First-principles data

When the etch step (*Si)3Si(OH) + H2O(g) + H2O(g) → (*Si)2Si(OH)2 + *SiH + H2O(g) (H2O breaking the Si-Si back bond, with a second H2O as the proton's relay) on H-covered Si(111) with one adatom bound to each topmost Si (cell area 1.15 nm²) is calculated with transition-state theory on HSE06-D3(BJ)//r2SCAN+rVV10 with a ωB97M-V cluster correction (remark: r2SCAN+rVV10 missed its lab check on barriers), the log10 of the rate constant of crossing the barrier in s⁻¹ (from the adsorbed state, 25 °C) is -31.8, the log10 of the rate constant of crossing the barrier in s⁻¹ (from the adsorbed state, 250 °C) is -13.7 and the log10 of the rate constant of crossing the barrier in s⁻¹ (from the adsorbed state, 600 °C) is -4.1. When the etch step (*O)2SiF2 + HF(g) + iPrOH(g) → (*O)SiF3 + *OH + CH3(CH(CH3)(OH))(g) (HF breaking the Si-O back bond, with iPrOH as the proton's relay; once the site has reacted with 1 HF) on SiO2 (amorphous, OH surface density 4.1/nm²) (cleavage of the 1.61 Å bond of the Si initially coordinated by F at 1.57 and 1.58 Å and O at 1.60 and 1.61 Å, cell area 1.45 nm²) is calculated with transition-state theory on rev-vdW-DF2//r2SCAN+rVV10 (remark: r2SCAN+rVV10 missed its lab check on barriers; one patch of a glass that a learned potential made; one site of one small amorphous model; the products lie above the transition state; the surface is metastable, as it has a lower form), the log10 of the rate constant of crossing the barrier in s⁻¹ (from the adsorbed state, 25 °C) is 5.0, the log10 of the rate constant of crossing the barrier in s⁻¹ (from the adsorbed state, 250 °C) is 8.5 and the log10 of the rate constant of crossing the barrier in s⁻¹ (from the adsorbed state, 600 °C) is 10.3. When the etch step (*Ge)2(*GeH)Si(OH) + H2O(g) + H2O(g) → (*Ge)(*GeH)Si(OH)2 + *GeH + H2O(g) (H2O breaking the Si-Ge back bond, with a second H2O as the proton's relay) on Si0.5Ge0.5(100)-(2×1), with one H on each dimer atom (at the Si that starts bonded to O at 1.66, Ge at 2.39, Ge at 2.39 and Ge at 2.46 Å, whose 2.39 Å bond breaks, 1.22 nm² cell) is calculated with transition-state theory on HSE06-D3(BJ)//r2SCAN+rVV10 (remark: r2SCAN+rVV10 missed its lab check on barriers; one random arrangement of the alloy), the log10 of the rate constant of crossing the barrier in s⁻¹ (from the adsorbed state, 25 °C) is -12.9, the log10 of the rate constant of crossing the barrier in s⁻¹ (from the adsorbed state, 250 °C) is -2.7 and the log10 of the rate constant of crossing the barrier in s⁻¹ (from the adsorbed state, 600 °C) is 2.7.